{"formula": "CuAg2Sn4", "sg": "C2/m", "xc": "optB88-vdW", "density of states within about 0.2 eV of the Fermi level [states/eV per atom]": 0.357}
{"formula": "HfCoNiSi3", "sg": "R3m", "case": "(0001) in-plane biaxial strain of +1.5%", "xc": "DFT-LDA", "density of states within about 0.2 eV of the Fermi level [states/eV per atom]": 0.376}
{"formula": "MnP-type molybdenum monoarsenide", "sg": "Pnma", "case": "(001) in-plane biaxial strain of -1%", "xc": "DFT (PBEsol)", "density of states within about 0.2 eV of the Fermi level [states/eV per atom]": 0.577, "energy relative to the unstrained cell [meV/atom]": 2.714, "mean in-plane stress, positive in tension [GPa]": -2.765}
{"formula": "Sc4AlInSi4", "sg": "P4/m", "case": "+2.25% shear strain between [110] and [001]", "xc": "DFT (PBEsol)", "density of states within about 0.2 eV of the Fermi level [states/eV per atom]": 0.356, "energy relative to the unstrained cell [meV/atom]": 2.614, "shear stress [GPa]": 2.117}